PET-MAD-S 1.6+D3(BJ) (machine-learned potential) predicts that LiHgP (F-43m) (+3% biaxial strain in the (111) plane) (remark: without LO-TO splitting) has a highest Γ-point phonon frequency of 269 cm⁻¹.
PW91 predicts that ZnMn2Se4 (Fd-3m) (+1% uniaxial strain along [001]) has a DOS near EF (about ±0.4 eV) of 0.412 states/eV per atom, an electron spin polarization in an energy window around EF of 61.50 % and a largest single-site spin moment (m_max) of 3.762 μB.